Computed values

Crystal	Case	Theory	Remark	Result
non-crystalline In-Zn oxide of metal composition In:Zn = 2:1	O atom (bonded to 3 In and 1 Zn; 3.21 Å from the defect) at an O vacancy holding two H (charge 0; as two H on metals; the missing O was bonded to 4 In; nearest metals In at 2.1 Å, In at 2.3 Å, In at 2.4 Å, In at 2.8 Å and Zn at 3.7 Å)	r²SCAN	such values missed their lab check; a learned potential made the glass; the sign means little, as η is near 1	C_Q (e²qQ/h) of ¹⁷O 1.55 MHz; electric field gradient asymmetry parameter 0.94
non-crystalline In-Zn oxide of metal composition In:Zn = 1:2	O atom (bonded to 1 In and 3 Zn; 2.64 Å from the defect) at an O vacancy holding one H (charge -1; as H on metal; the missing O was bonded to 4 Zn; nearest metals Zn at 1.7 Å, Zn at 1.8 Å, Zn at 2.3 Å, Zn at 3.2 Å and Zn at 3.4 Å)	HSE06 on r²SCAN geometries	such values missed their lab check; a learned potential made the glass; it may ionize in a larger cell; metals trap two of the electrons, and in HSE06 such forms are almost never as stable as charge +1; includes a lasting rearrangement of the glass	C_Q (e²qQ/h) of ¹⁷O 4.08 MHz